Computed values

crystal & symmetry & case & functional & remark & result \\
\hline
low-density amorphous InGaZnO$_{4}$ (5.24 g/cm³) & - & Zn atom (bonded to 4 O at 1.92 to 2.01 Å), defect-free, quenched sample 1 & HSE06 on r2SCAN geometries & such values missed their lab check; a learned potential made the glass; the sign means little, as η is near 1 & C_Q(⁶⁷Zn) 21.0 MHz \\
low quartz (silicon dioxide) & - & Al–N defect pair ($\mathrm{Al_{Si}}$–$\mathrm{N_{O}}$), charge +1, spin 1/2, about C1 symmetry, nucleus: Si with 4 O at 1.58 to 1.73 Å, 2.84 Å from the atom with the most spin & r2SCAN on HSE06 geometries & the isotropic part lacks core polarization & isotropic hyperfine interaction with the ²⁹Si nucleus 9.05 MHz; b(²⁹Si) (A∥ = a + 2b) -0.45 MHz \\
N2 adsorbed on bare Ge(100), with buckled dimers (p(2×2)) & - & coverage 0.78 per nm², intact & RPBE-D3//r2SCAN+rVV10 & the same calculation in r2SCAN+rVV10 missed its lab check & adsorption energy, defined as E(adsorbate/surface) − E(surface) − E(free adsorbate) -0.12 eV \\
NMe3 adsorbed on bare α-Al2O3(0001) & - & coverage 0.73 per nm², intact & r2SCAN+rVV10 & - & net atoms-in-molecules (Bader) charge on the adsorbate 0.03 e; vacuum-level change caused by the adsorbate -0.67 eV \\
CH$_{2}$CHCH$_{2}$* ⟶ CH$_{2}$CHCH* + H* at the Si-terminated (011) facet of PtSi (lattice constants b < a < c) & - & - & optB88-vdW//rev-vdW-DF2 & the same calculation in rev-vdW-DF2 missed its lab check & E$_{a}$ from the adsorbed reactant 1.10 eV \\
hexagonal aluminum nitride (AlN) & P6$_{3}$mc, hexagonal & wurtzite structure, in shear on (10-10) along [-12-10], other stresses relaxed & PBEsol & not checked against measurements & engineering shear strain at peak shear stress 21 % \\
Br$_{2}$/β-Si$_{3}$N$_{4}$(0001) adsorption system with site densities of 6.0 per nm² for NH$_{2}$ and 6.0 per nm² for NH & - & coverage 0.67 per nm², intact & rev-vdW-DF2//r2SCAN+rVV10 & not checked against measurements & adsorption energy, defined as E(adsorbate/surface) − E(surface) − E(free adsorbate) -0.84 eV \\
Pca2_1 ZrO$_{2}$ (001) slab in vacuum (6 cation layers) & - & polar axis c, with 2 H2O taken up on each face per 27 Å² cell, faces named by its polarization as cut & one-shot HSE06 on r2SCAN+rVV10 orbitals and geometries & not checked against measurements; the film left that phase as it relaxed, and what it became depends on the search & surface excess energy per unit area relative to the parent crystal and gaseous H$_{2}$O at 0 K, averaged over both sides -0.159 J m⁻²; energy with respect to the bulk monoclinic (P21/c) phase and isolated H$_{2}$O at 0 K 18.3 meV per cation \\